Ba<sub>2</sub>Cu<sub>15</sub>Zn<sub>2</sub> (No. 166) by r2SCAN → interband imaginary permittivity ε″ at 0.5 eV 148, interband imaginary permittivity ε″ at 0.75 eV 79, interband imaginary permittivity ε″ at 1 eV 56, interband imaginary permittivity ε″ at 1.25 eV 35, interband imaginary permittivity ε″ at 1.5 eV 20, interband imaginary permittivity ε″ at 2 eV 10
CaTa<sub>6</sub>Sn<sub>6</sub> (No. 191) by r2SCAN → interband imaginary permittivity ε″ at 0.5 eV 47, interband imaginary permittivity ε″ at 0.75 eV 50, interband imaginary permittivity ε″ at 1 eV 44, interband imaginary permittivity ε″ at 1.25 eV 29, interband imaginary permittivity ε″ at 1.5 eV 23, interband imaginary permittivity ε″ at 2 eV 18
Ca<sub>2</sub>AgZn<sub>7</sub> (No. 115) by r2SCAN → interband imaginary permittivity ε″ at 3 eV 4.2, interband imaginary permittivity ε″ at 5 eV 4.6
TiV<sub>3</sub>C<sub>2</sub>As<sub>2</sub> (No. 156) by r2SCAN → interband imaginary permittivity ε″ at 0.5 eV 56, interband imaginary permittivity ε″ at 0.75 eV 45, interband imaginary permittivity ε″ at 1 eV 48, interband imaginary permittivity ε″ at 1.25 eV 41, interband imaginary permittivity ε″ at 1.5 eV 32, interband imaginary permittivity ε″ at 2 eV 20
Ba<sub>2</sub>PdSn<sub>3</sub> (No. 69) by r2SCAN → interband imaginary permittivity ε″ at 0.5 eV 30, interband imaginary permittivity ε″ at 0.75 eV 23, interband imaginary permittivity ε″ at 1 eV 18, interband imaginary permittivity ε″ at 1.25 eV 14, interband imaginary permittivity ε″ at 1.5 eV 13, interband imaginary permittivity ε″ at 2 eV 11
Y2RuGa3 (P63/mmc) by r2SCAN → interband imaginary permittivity ε″ at 3 eV 15, interband imaginary permittivity ε″ at 5 eV 9.1
CaCu<sub>2</sub>AgAs<sub>2</sub> (No. 164) by r2SCAN → interband imaginary permittivity ε″ at 0.5 eV 36, interband imaginary permittivity ε″ at 0.75 eV 23, interband imaginary permittivity ε″ at 1 eV 9.5, interband imaginary permittivity ε″ at 1.25 eV 6.7, interband imaginary permittivity ε″ at 1.5 eV 9.0, interband imaginary permittivity ε″ at 2 eV 8.1
TmRh₃C (Pm3̄m, #221) by r2SCAN → interband imaginary permittivity ε″ at 3 eV 16, interband imaginary permittivity ε″ at 5 eV 12
Ti2Ta2NbC5 (R3m) by r2SCAN → interband imaginary permittivity ε″ at 0.5 eV 78, interband imaginary permittivity ε″ at 0.75 eV 26, interband imaginary permittivity ε″ at 1 eV 16, interband imaginary permittivity ε″ at 1.25 eV 11, interband imaginary permittivity ε″ at 1.5 eV 9.7, interband imaginary permittivity ε″ at 2 eV 9.0
NiCuSn (No. 131) by r2SCAN → interband imaginary permittivity ε″ at 0.5 eV 24, interband imaginary permittivity ε″ at 0.75 eV 25, interband imaginary permittivity ε″ at 1 eV 21, interband imaginary permittivity ε″ at 1.25 eV 12, interband imaginary permittivity ε″ at 1.5 eV 6.9, interband imaginary permittivity ε″ at 2 eV 12
Mg<sub>5</sub>AgIn<sub>8</sub> (No. 82) by r2SCAN → interband imaginary permittivity ε″ at 0.5 eV 156, interband imaginary permittivity ε″ at 0.75 eV 133, interband imaginary permittivity ε″ at 1 eV 91, interband imaginary permittivity ε″ at 1.25 eV 66, interband imaginary permittivity ε″ at 1.5 eV 50, interband imaginary permittivity ε″ at 2 eV 23
RaSrAs<sub>6</sub> (No. 8) by r²SCAN+rVV10 → interband imaginary permittivity ε″ at 0.5 eV 1.7, interband imaginary permittivity ε″ at 0.75 eV 2.2, interband imaginary permittivity ε″ at 1 eV 4.2, interband imaginary permittivity ε″ at 1.25 eV 4.9, interband imaginary permittivity ε″ at 1.5 eV 4.6, interband imaginary permittivity ε″ at 2 eV 6.1